First-principles data

* aqueous cleavage of the Si-O bond of SiF3-OSi(OH)3 (a cluster model of SiO2) by water (helped by NH4⁺), 3 further explicit waters, etchant at 1 mol/L, associative path: r2SCAN-D4/SMD//B3LYP-D4 (remark: this method missed its lab check) ΔG(separated reactants → adduct IM3) at 25 °C 22.0 kJ/mol, G_rel of the 4th TS (Si–O bond-breaking step, 25 °C, separated reactants as reference) 34.2 kJ/mol, Gibbs free energy change from the separated reactants to the product complex at 25 °C 22.2 kJ/mol
* bare Co(0001), reaction Hf(NMe2)4 → C8H23HfN4* + H* (by C-H scission; Hf(NMe2)4 = tetrakis(dimethylamido)hafnium) at a full inhibitor layer of acetic acid (bound by AcOH → C2H3O2* + ½ H2; 6.8 per nm²), 1.47 nm² cell, gas at 10 Pa: transition-state theory on r2SCAN+rVV10 (remark: not checked against measurements; the inhibitors move aside, over an unknown barrier; with estimated vibrations) activation energy for reaction out of the adsorbed state from the Arrhenius equation at 250 °C 1.85 eV, log10 A (s⁻¹), reaction from the adsorbed state, 250 °C 9.9, log10(k/s⁻¹) from the adsorbed state at 250 °C -7.9, log10 γ (γ = reaction probability per collision) at 250 °C -23.5
* formation of [CrO2F(OH)] and H2O from [CrO2(OH)2] and HF in aqueous solution: LC-ωPBE-D3(BJ)/SMD//B3LYP-D4 with no outer waters (remark: not checked against measurements, and ωB97M-V/SMD's mean absolute error on binding constants is 8.1 log units) decimal logarithm of the equilibrium constant K at 25 °C 2.1
* gas-phase dissociative ionization e⁻ + Si(OH)(OMe)2 → Si(OMe)2 + OH⁺ + 2 e⁻: r2SCAN-D4//ωB97X-D3(BJ) (remark: not checked against measurements) thermochemical onset at 0 K 16.55 eV
* gaseous SiMeF, name: fluoro(methyl)silicon: ωB97M-V//ωB97X-D3(BJ) (remark: not checked against measurements) vertical ionization energy 9.07 eV, ionization energy (adiabatic) 8.79 eV, vertical electron affinity 0.14 eV, vertical detachment energy of the anion 0.37 eV
* clean Cu(111) surface, bis(ethylcyclopentadienyl)ruthenium adsorbed on a full inhibitor layer of aniline (bound by aniline → C6H6N* + ½ H2; 5.4 per nm²), less one molecule per cell,, 1.48 nm² cell: optB88-vdW//r2SCAN+rVV10 (remark: not checked against measurements) adsorption energy for molecular (undissociated) adsorption, negative if favorable -0.90 eV
* Cr diffusion along the Σ7 (321)[-111] symmetric tilt grain boundary in fcc Au: PBEsol (remark: the same calculation in r2SCAN missed its lab check; may depend on the cell's width) E_m(Cr_Au–V_Au) along [1-45] 0.75 eV, E_m(Cr_i) along [-111], interstitial or interstitialcy 0.70 eV, E_m(Cr_i) along [1-45], interstitial or interstitialcy 0.70 eV
* two-atom system of uncharged Ga and Sr in free space, lowest electronic state found, head-on collision, by centre-of-mass energy: scalar-relativistic ωB97M-V (remark: not checked against measurements) closest-approach distance at 1 eV 2.393 Å, closest-approach distance at 3 eV 2.100 Å, closest-approach distance at 10 eV 1.733 Å, closest-approach distance at 30 eV 1.401 Å, closest-approach distance at 100 eV 1.083 Å, closest-approach distance at 300 eV 0.828 Å
* Mo(NH)Cl2* dissociation to MoNCl2* and H* on the Mo/N termination of β-Mo2N(001): rev-vdW-DF2 (remark: the barrier may be too low, as DFT didn't follow the whole path) stretched N-H bond length in the TS geometry (bond breaking) 1.34 Å, transition-state imaginary-mode wavenumber with immobile slab atoms, sign dropped 1194 cm-1, net Bader charge on the adsorbate in the activated complex -1.12 e, ZPVE correction to the forward barrier height -0.12 eV
* CH3F adsorbed on Ni/Si-terminated NiSi(111): optB88-vdW//rev-vdW-DF2 (remark: the same calculation in rev-vdW-DF2 missed its lab check) adsorption energy, with more negative values meaning stronger binding -0.29 eV, reaction energy to form it from the gases CH4, HF and H2 0.79 eV
* the gas-phase protolysis AlF3 + HI → AlF2I + HF: ωB97M-V//ωB97X-D3(BJ) Eckart tunneling coefficient of the highest-lying transition state at 100 °C 1, Eckart tunneling coefficient of the highest-lying transition state at 200 °C 1, Eckart tunneling coefficient of the highest-lying transition state at 300 °C 1, Eckart tunneling coefficient of the highest-lying transition state at 400 °C 1
* amorphous In-Ga-Zn oxide (In:Ga:Zn = 4:2:3), O atom (neighbours In at 2.07 Å (which has 5 O), In at 2.13 Å (5 O), In at 2.16 Å (6 O)), defect-free, quenched sample 3, rearranged to a lower form, 1 eV broadening, energy scale calibrated to ZnO's measured peak: r2SCAN with half a core hole (remark: such values missed their lab check; a learned potential made the glass) leading-edge position of the O K-edge XAS at σ_abs = 0.25 Mb 530.95 eV, O K-edge absorption centroid position in the 528–548 eV window 538.25 eV, energy position of peak 1 of 3 in the O K-edge X-ray absorption near-edge structure 533.0 eV, O K-edge absorption peak energy (2nd of 3 peaks) 540.6 eV, energy position of peak 3 of 3 in the O K-edge absorption spectrum 546.1 eV
* 2H-molybdenum(IV) selenide, substitutional Ge on the Se site (GeSe): HSE06 0–0 transition energy for electron capture starting from charge state 0 0.90 eV, Franck–Condon relaxation energy on electron trapping by the 0 charge state 0.22 eV, avg. phonon energy (e⁻ capture at q = 0) 25 meV, lower-bound estimate of the Huang–Rhys parameter S for electron trapping in charge state 0 9.1, classical energy barrier to non-radiative electron capture by the defect in charge state 0 0.51 eV, free-to-bound emission peak (radiative electron capture, initial q = 0) 0.67 eV
* non-crystalline InGaZnO4, O atom (neighbours Ga at 1.81 Å (which has 4 O), In at 2.06 Å (5 O), In at 2.14 Å (5 O); 2.72 Å from the defect) at interstitial H (charge -1; as H on metal; nearest metals In at 1.8 Å, In at 2.0 Å, Ga at 3.0 Å, Ga at 3.0 Å and In at 3.1 Å): LAK ΔSCF on r2SCAN geometries (remark: not checked against measurements; a learned potential made the glass; usually not the lowest form at this charge; includes a lasting rearrangement of the glass; without the cell's charged background, about 0.2 eV higher per unit of positive charge) O 1s core-level shift (CLS) from the mean O binding energy in the pristine film -0.38 eV
* AlN(0001) slab in which three of every four top aluminum atoms carry NH2 and the fourth carries NH3, reaction N-H* + Hf(MeCp)2Me2 → N-Hf(MeCp)2Me* + CH4 (with that N pulled off the surface in the product's settled form, so that the unit has no bond to the surface; Hf(MeCp)2Me2 = dimethylbis(methylcyclopentadienyl)hafnium), 1.00 nm² cell: r2SCAN+rVV10 (remark: this method missed its lab check on barriers; the polar slab has an unscreened field; the saddle covers only part of the step) energy barrier with respect to the adsorbed state 2.15 eV, E_TS relative to the separated reactants 1.41 eV
* gas-phase reaction Al(CH3)3 + SiH(NH2)3 → AlH(CH3)2 + Si(CH3)(NH2)3, second reactant: a molecular model of a hydride on nitride; surface modeled: silicon nitride: ωB97M-V//ωB97X-D3(BJ) (remark: not checked against measurements; another of the model's groups binds in the highest saddle, which may lie too low) enthalpy of the singlet transition state relative to the separated reactants at 298 K 36.1 kJ/mol
* non-crystalline Ga2O3, O atom (bonded to 3 Ga; to 4 Ga without the defect; 3.20 Å from the defect) at interstitial H (charge -1; as a hydroxyl; nearest metals Ga at 2.0 Å, Ga at 2.5 Å, Ga at 2.5 Å, Ga at 3.1 Å and Ga at 3.7 Å): HSE06 on r2SCAN geometries (remark: such values missed their lab check; a learned potential made the glass; metals trap two of the electrons, and in HSE06 such forms are almost never as stable as charge +1) ¹⁷O quadrupole coupling constant (C_Q) 3.79 MHz
* indium monophosphide (F-43m), in uniaxial strain normal to (111), lateral lattice held: r2SCAN stored elastic energy at 18% elongation 239.1 meV/atom
* polar o-phase of HfO2 (Pca2₁), (001) film at +1% biaxial strain, uniform polarization reversal with the polar and spacer layers swapping roles: r2SCAN+rVV10 mean anion displacement relative to the cations 0.554 Å, average dynamical charge per anion along the switching path -1.91 e
* amorphous indium gallium zinc oxide with an atomic ratio of In:Ga:Zn = 3:1:2, 36 In atoms, defect-free, quenched sample 7: HSE06 on r2SCAN geometries (remark: such values missed their lab check, which had only other elements; a learned potential made the glass) mean absolute ¹¹⁵In quadrupolar coupling constant C_Q over all sites 228 MHz, mean absolute ¹¹⁵In quadrupolar coupling constant C_Q over the 13 sites coordinated by 5 O atoms 233 MHz, mean absolute ¹¹⁵In quadrupolar coupling constant C_Q over the 22 sites coordinated by 6 O atoms 223 MHz
* the reactant complex of the gas-phase abstraction TiCpCl3 + H → TiCpCl2 + HCl, doublet: ωB97X-D3(BJ) Ti-Cl bond length (bond that breaks during the reaction) 2.21 Å, bond order (Mayer) of the Ti–Cl bond broken on going from reactants to products 1.13, H-Cl bond distance (bond that forms during the reaction) 3.78 Å, H–Cl Mayer BO (bond made in the reaction) 0.00
* gas-phase reaction Hf(CH3O)3Cp + cyclo[OSiH2OSiH2] → Hf(OSiH2OSiH2OCH3)(CH3O)2Cp, second reactant: a molecular model of a siloxane ring of two Si; surface modeled: silica: r2SCAN-D4//ωB97X-D3(BJ) (remark: not checked against measurements) ΔH of reaction at 298 K -166.2 kJ/mol
* gallium mononitride, F interstitial (F_i), in its lowest form at each charge: HSE06 (remark: not checked against measurements) shift of the defect formation energy on -1.5% hydrostatic volume change, q = +1, Fermi level pinned at the valence band maximum 217 meV, shift of the defect formation energy on +1.5% hydrostatic volume change, q = +1, Fermi level pinned at the valence band maximum -210 meV, change in defect formation energy at -2% biaxial strain in the (001) plane for charge state +1, with the Fermi level at the VBM 201 meV, formation energy at -1% strain under [100] uniaxial stress relative to the unstrained crystal, charge state +1, energetically most favourable orientation, Fermi level at the valence band maximum 62 meV, formation energy at +1% strain under [100] uniaxial stress relative to the unstrained crystal, charge state +1, energetically most favourable orientation, Fermi level at the valence band maximum -11 meV
* amorphous Si3N4 with 4.3 NH2 and 4.3 NH per nm², reaction [CH3O3S]* + Ru(EtCp)2 → EtCp* + [CH3O3S]Ru(EtCp) (Ru(EtCp)2 = bis(ethylcyclopentadienyl)ruthenium) at a full inhibitor layer of methanesulfonic acid (bound by MeSO3H + NH2* → CH3SO3* + NH3; 3.4 per nm²), less one molecule per cell,, 1.16 nm² cell: ωB97M-V//r2SCAN+rVV10 (remark: not checked against measurements; from a constrained structure, not a true saddle; its edge-sharing tetrahedra may be unusually reactive; one patch of a glass that a learned potential made; the slab has a lower form) E_TS relative to the separated reactants 4.48 eV, energy barrier with respect to the adsorbed state 5.51 eV
* polar orthorhombic (Pca21) ZrO2 with Ti on 6.25% of the cation sites, stress-free, one quasi-random Zr30Ti2O64 cell: PBEsol (remark: not checked against measurements) polycrystalline bulk modulus in the Hill approximation 184 GPa, Hill shear modulus, G_H 99 GPa
* amorphous Al2O3 layer on a bixbyite-structured In2O3(001) substrate, In atom (bonded to 6 O at 2.15 to 2.33 Å; 1.0 Å into the bixbyite In2O3 from the interface) in a stack: HSE06 ΔSCF (remark: atoms' shifts narrowly missed their lab check; one small model of the interface) core-level In 3d binding-energy shift (relative to the mean line inside the bixbyite In2O3) 0.41 eV
* borosilicate glass with an atomic ratio B:Si = 4:15 (modeled as Si30B8O72), reaction B-O + H2O → B-OH + H-O of one molecule with one B-O bond, at one 1.37 Å bond picked for a low product, with the attacked B bonded to 3 O, and the leaving O to 2 B at an angle of 130° to the bond, with the molecule beside it, before it reacts: r2SCAN+rVV10 (remark: the glass is a bond-switching model) atoms-in-molecules (AIM) charge on the B undergoing attack 2.45 e, Bader charge on the leaving O atom -1.63 e, Bader effective charge of the O atom originating from the molecule -1.29 e, Bader charge of the transferred hydrogen 0.65 e
* excess fluorine atom in a-WSi2, mean over cells, no tunneling: PBEsol + harmonic transition-state theory on rescaled r2SCAN geometries and vibrations (remark: not checked against measurements; a cell of the glass isn't fully settled; a most stable site has a host atom moved to another place, and a lower one may have been missed; an unconverged hop may be higher; for H in metallic glasses such barriers are mostly above the measured ones; a learned potential made the glass; may be off by several orders of magnitude) log10 of the diffusion coefficient in m²/s at 25 °C -43.7, log10 of the diffusion coefficient in m²/s at 100 °C -36.3, log10 of the diffusion coefficient in m²/s at 400 °C -23.2
* clean Ru(0001) surface, reaction HfCpCl3 → Hf(C5H5)Cl2* + Cl* (HfCpCl3 = trichloro(cyclopentadienyl)hafnium) at a full inhibitor layer of butanethiol (bound by BuSH → C4H9S* + ½ H2; 5.7 per nm²), less one molecule per cell,, 1.57 nm² cell, gas at 10 Pa: transition-state theory on optB88-vdW//r2SCAN+rVV10 (remark: not checked against measurements; from a constrained structure, not a true saddle; the inhibitors move aside, over an unknown barrier; the product can fall back, so it assumes a further step that takes 1 s; the top may be a constrained point on the way into the layer; with estimated vibrations) log10 of net reaction events per site per second at 150 °C, disregarding competing reactions -17.3, log10 of net reaction events per site per second at 250 °C, disregarding competing reactions -16.8, log10 of net reaction events per site per second at 350 °C, disregarding competing reactions -16.4
* amorphous In-Zn-O with In:Zn = 5:1, O atom (bonded to 3 In and 1 Zn at 2.08 to 2.37 Å), defect-free, quenched sample 1: r2SCAN (remark: such values missed their lab check; a learned potential made the glass) ¹⁷O quadrupole coupling constant (C_Q) 1.28 MHz, asymmetry η_Q of the quadrupole coupling tensor 0.87
* ZrO2/SiO2 on Si(001), mean line of the regular Si atoms inside the amorphous SiO2 on the channel's upper face in a stack: HSE06 ΔSCF (remark: one small model of the interface; the frozen core made Si's shifts 12% too large in test molecules; includes this model's interface dipole) Si 2p core-level shift with respect to the mean binding energy in the silicon interior 3.71 eV
* gas-phase oxidative addition Ir(EtCp) + CH4 → IrH(EtCp)(CH3): PBE0-D3(BJ)//ωB97X-D3(BJ) (remark: the same calculation in ωB97M-V missed its lab check on activation energies; DFT didn't confirm the whole path; strong spin-orbit coupling is left out) enthalpy change from the isolated reactants to the transition state of step 2 of 2 on the S = 1 surface at 298 K -71.6 kJ/mol